First-principles data

| Formula | Space group | Functional | Formation energy [eV per atom] |
|---|---|---|---|
| Al3PS3 | R-3m, No. 166 | r²SCAN+rVV10 | -1.05 |
| AlCrF5 | C2/c, No. 15 | DFT-PBE | -2.95 |
| enargite-type copper(I) tetrathiophosphate | - | r²SCAN+rVV10 | -0.38 |
| YMn6Au3 | P4/mmm, No. 123 | DFT (r2SCAN) | -0.34 |
| Li4Ti2V3O9 | C2/m | r²SCAN+U | -2.64 |
| ScAg2Al | Fm-3m | DFT (r2SCAN) | -0.33 |
| YScCu2In | P4_2/mnm, No. 136 | DFT (r2SCAN) | -0.41 |
| GaAsO3 | P21 | r²SCAN+rVV10 | -1.66 |
| NaOH·2H2O | Pmm2 | DFT (r2SCAN) | -1.17 |
| RbBiSiS4 | P21/c | r²SCAN+rVV10 | -0.94 |
| Ti3Os | Pm-3n, No. 223 | DFT-PBE | -0.31 |
| BaUHg6 | P-6m2, No. 187 | DFT-PBE | -0.11 |
| PbGeF6 | R-3m | r²SCANh | -2.71 |
| C11b Hf2Cu | - | DFT-PBE | -0.16 |
| Rh2BiTe | P-6m2, No. 187 | DFT (r2SCAN) | -0.27 |
| TiPd2Zn | I4/mmm | DFT (r2SCAN) | -0.64 |